Simulation summary

Calculations on the gas-phase ligand exchange Cu(Me-amd) + BH3 → CuH + BH2N(C(CH3)(NCH3))(CH3) (Me-amd: N,N'-dimethylacetamidinate) with r2SCAN-D4//ωB97X-D3(BJ) (remark: not checked against measurements) yield a ΔHTS (298 K, singlet, step 2 of 2, vs. separated reactants) of -267.5 kJ/mol. With LDA on PBEsol geometries, we obtain for randomly located silicon vacancy defects (V_Si) in orthorhombic IrSi (space group Pnma) (6.0 defects per 100 lattice sites, i.e. 12% of the Si sublattice) (remark: a cell changed shape, which a film might not allow) a N(EF) of 0.30 states/(eV atom). With r2SCAN-D4//ωB97X-D3(BJ), we obtain for the bimolecular gas-phase exchange Ni(CH2CHCH2)2 + AlH3 → NiH(CH2CHCH2) + AlH2(CH2CHCH2) (remark: not checked against measurements) a ΔHTS (298 K, singlet, step 2 of 2, vs. separated reactants) of -105.8 kJ/mol. Calculations on the reaction HfCp2Me2 → HfC12H16* (in which its Hf-C bond parts; HfCp2Me2 = bis(cyclopentadienyl)dimethylhafnium) on amorphous MoO3 with 4.1 OH per nm² (a model of molybdenum's native oxide) (1.46 nm² cell, gas at 10 Pa) with transition-state theory on rev-vdW-DF2//r2SCAN+rVV10 (remark: this method missed its lab check on sticking probabilities; a spin crossing wasn't calculated; an upper limit; no saddle was found; one patch of a glass that a learned potential made) yield a log10 γ (γ = reaction probability per collision) at 250 °C of 0.0. Calculations on the reaction C6H4N3* + H2 → benzotriazole + H* at a full inhibitor layer of benzotriazole (bound by benzotriazole → C6H4N3* + ½ H2; 4.7 per nm²) on bare copper(111) (slab cell with a surface area of 1.48 nm²) with r2SCAN+rVV10 yield a dTS(H–N) of the bond formed in the reaction of 1.33 angstrom, an interatomic H–H distance at the TS for a bond that breaks of 1.00 angstrom, a smallest of the 3 scissile nitrogen–copper bond distances at the transition state of 1.93 angstrom, a longest nitrogen–copper distance in the transition state among the 3 such bonds broken in the reaction of 2.61 angstrom, a lower bound on the magnitude of the imaginary vibrational frequency at the transition state of 1141 cm⁻¹ and a ΔE_ZPE of the transition state with respect to the isolated reactants of 0.08 eV. Calculations on the reaction [C2H2N3]* + Ru(tmm)(CO)3 → [C2H2N3]Ru(tmm)(CO)2* + CO (Ru(tmm)(CO)3 = tricarbonyl(trimethylenemethane)ruthenium) at a full inhibitor layer of 1,2,4-triazole (bound by triazole + NH2* → C2H2N3* + NH3; 3.4 per nm²), less one molecule per cell, on amorphous Si3N4 surface with 4.3 NH2 nm⁻² and 4.3 NH nm⁻² (surface cell area 1.16 nm², p = 10 Pa) with transition-state theory on ωB97M-V//r2SCAN+rVV10 (remark: not checked against measurements; from a constrained structure, not a true saddle; its edge-sharing tetrahedra may be unusually reactive; one patch of a glass that a learned potential made; the separated products may be too high; the slab has a lower form; with estimated vibrations) yield a log10 of the net turnover frequency in s⁻¹ at 150 °C, neglecting competing reactions of -3.4, a log10 of the net turnover frequency in s⁻¹ at 250 °C, neglecting competing reactions of -2.8 and a log10 of the net turnover frequency in s⁻¹ at 350 °C, neglecting competing reactions of -2.4. With one-shot HSE06 on r2SCAN+rVV10 orbitals and geometries, we obtain for a free-standing (-111) slab of monoclinic (P21/c) ZrO2 with 6 cation layers (bare, doped with 1 Ge for Zr per 44 Å² cell, dopants in the outermost cation layer) (remark: not checked against measurements) an E_sol (from rutile GeO2, releasing m-ZrO2) of 0.673 eV per Ge. Calculations on the hcp Ru(0001) / 7.2 N atoms per nm² / CsCl-type RuAl(110) junction (stacking listed from the bottom, 15:8 coincidence supercell, up to 2% strain, close-packed rows aligned) with r2SCAN (remark: this method missed its lab check; an idealized interface; it has moments that may be an artifact; a lower structure may exist) yield a minimum work of separation of 3.15 J/m^2. With rev-vdW-DF2, we obtain for a coherent epitaxial Mg film on Zr(0001) (remark: the same calculation in r2SCAN+rVV10 missed its lab check on wetting) a formation energy per atom of monolayer 1 relative to the unstrained bulk metal (negative = wetting) of -0.43 eV, a formation energy per atom of monolayer 2 relative to the unstrained bulk metal of -0.09 eV, a formation energy per atom of monolayer 3 relative to the unstrained bulk metal of -0.05 eV, an areal energy cost of depositing the first monolayer from the bulk metal (negative if favorable) of -0.78 J/m^2, a per-atom atomization energy of the first adsorbed monolayer, to free atoms and the bare substrate of 1.80 eV and a ΔE_bury per atom (first ML beneath one substrate layer) of 0.77 eV. Calculations on a 5-layer stack of BN in Ab Ca Ab Ca Ac stacking (stacking order: bottom → top, anions: uppercase) with LDA (remark: not checked against measurements) yield a V_2 − V_1 (mean electrostatic potential at each layer's atoms, layers numbered from the bottom) of -126.5 mV, a V_3 − V_2 (mean electrostatic potential at each layer's atoms, layers numbered from the bottom) of 136.7 mV, a V_4 − V_3 (mean electrostatic potential at each layer's atoms, layers numbered from the bottom) of -139.5 mV and a V_5 − V_4 (mean electrostatic potential at each layer's atoms, layers numbered from the bottom) of -19.6 mV. With r2SCAN+rVV10, we obtain for a free-standing (110) slab of monoclinic (P21/c) Hf0.5Zr0.5O2 with 8 cation layers (ordering: alternating Hf/Zr planes, surface substitution: O → NH, 1 per face per cell, cell area: 38 Å²) (remark: not checked against measurements; sensitive to the arrangement of H) an effective coordination number (ECN) in cation layer 7, counting from the face with higher E_vac of 6.5 and an effective coordination number (ECN) in cation layer 8, counting from the face with higher E_vac of 5.3. With HSE06 ΔSCF on r2SCAN geometries, we obtain for a Ga atom (with a share of the trapped electrons; neighbours O at 1.89, 1.91 and 1.94 Å; nearest metal Zn at 2.70 Å; 1.74 Å from the defect) at an O vacancy (charge 0; the missing O was bonded to 2 In, 1 Ga and 1 Zn; nearest metals Zn at 1.7 Å, Ga at 1.7 Å, In at 2.6 Å, In at 3.0 Å and In at 3.7 Å) in amorphous In-Ga-Zn oxide (In:Ga:Zn = 3:2:1) (remark: not checked against measurements; a learned potential made the glass) a Ga 2p binding energy relative to the average for gallium in the defect-free film of -0.78 eV. Calculations on the Σ59 (7-13)[11-2] symmetric tilt grain boundary in diamond-cubic Si with r2SCAN yield a radius of the largest interstitial hole, to the nearest nucleus of 2.69 angstrom. Calculations on Si3Ge (P-4m2) with Al on 12.5% of the Ge sites (1.5×10²¹ cm⁻³) (ordered alloy, periodic array of neutral dopants, at the undoped r2SCAN lattice, no spin-orbit coupling) with r2SCAN (remark: the same calculation in HSE06 missed its lab check) yield a m*_opt (holes) of 0.383 m₀ and a Drude plasma frequency of 2.33 eV. With r2SCAN+rVV10, we obtain for FE o-phase HfO2 (Pca2_1) containing substitutional Al (12.5% of cations, filling adjacent bc cation planes in turn) and compensating O vacancies (3.12% of O sites) (fully relaxed Hf28Al4O62 supercell) a mass density ρ of 9.623 g/cc and an effective polar vibrational mode frequency of 286 cm⁻¹. With rev-vdW-DF2, we obtain for Al(N(CH3)2) adsorbed on Al-terminated RuAl(100) a net adsorbate charge (Bader partitioning of the electron density) of -0.63 e, a work function change upon adsorption at one adsorbate per 1.07 nm² of 0.15 eV and a largest harmonic frequency of the adsorbed species of 3001 cm⁻¹. With r2SCAN, we obtain for interstitial H in non-crystalline In-Ga oxide of metal ratio In:Ga = 2:1 (OH species in charge state -1, O–Ga bond length 1.90 Å, O–In bond length 2.20 Å, nonbonded H···O 1.59 Å to the next O) (remark: a learned potential made the glass; this method's wavenumbers just missed their lab check) a harmonic O-H stretching frequency of 2937 cm⁻¹, a R_O-H of 1.003 angstrom and a net atomic charge of H from Bader analysis of 0.62 e. With r2SCAN-D4//PBE0-D3(BJ), we obtain for the gas-phase reaction GeH4 + NH3 → GeH3(NH2) + H2 (remark: not checked against measurements) a reaction enthalpy at 298 K of 18.4 kJ/mol. Calculations on MoO2Br/Mo(321) with detailed balance with unit sticking on optB88-vdW//rev-vdW-DF2 (remark: the same calculation in rev-vdW-DF2 missed its lab check on binding energies; some starts fell apart, so it may be short-lived) yield a log10(k_des/s⁻¹) at 200 °C of -52.3, a log10(k_des/s⁻¹) at 300 °C of -39.9 and a log10(k_des/s⁻¹) at 400 °C of -31.2. With B3LYP-D4/C-PCM, we obtain for the first transition state in the aqueous cleavage of the Mo-O bond of MoO2(OH)-OMoO2OH (a cluster model of MoO3) by NH3 (3 further explicit waters, etchant at 1 mol/L, a path on which the metal first binds the new group; at this point: Mo-N forms and H transfer) an interatomic distance r(Mo-O) for the bond to the departing group of 1.850 angstrom, a modulus of the imaginary frequency ωi of 192 cm⁻¹, a molybdenum–nitrogen separation along the forming bond of 3.022 angstrom and a forming bond–leaving group bond angle of 77 degrees. With PBE0-D3(BJ)/SMD//B3LYP-D4 with no outer waters, we obtain for the aqueous equilibrium [AsO2(OH)2]⁻ + H3PO4 ⇌ [As(HPO4)(OH)4]⁻ (ligand, in any protonation state: phosphate) (remark: not checked against measurements, and ωB97M-V/SMD's mean absolute error on binding constants is 8.1 log units) a decadic logarithm of Keq at 25 °C of 1.7. Calculations on the aqueous equilibrium [CrO2(OH)2] + H2O2 ⇌ [CrO2(O2)(H2O)] + H2O (ligand, in any protonation state: peroxide) with PBE0-D3(BJ)/SMD//B3LYP-D4 with no outer waters (remark: not checked against measurements, and ωB97M-V/SMD's mean absolute error on binding constants is 8.1 log units) yield a decadic logarithm of Keq at 25 °C of 1.8. With r2SCAN-D4//PBE0-D3(BJ), we obtain for the gas-phase reaction Ir(hfac)(chd) + H2 → IrH(chd) + Hhfac (chd: 1,3-cyclohexadiene, hfac: hexafluoroacetylacetonato) (remark: not checked against measurements; the saddle lies below the separated products; oxidative addition wasn't searched) an enthalpy of activation at 298 K (one step, relative to separated reactants) of 84.9 kJ/mol. With ωB97M-V//ωB97X-D3(BJ), we obtain for the gas-phase ion-pair formation e⁻ + Ru(dmbd)(CO)2 → Ru(CO)2⁻ + dmbd⁺ + e⁻ (dmbd: 2,3-dimethylbutadiene) (remark: not checked against measurements) a thermodynamic energy threshold E_thr at 0 K of 9.95 eV.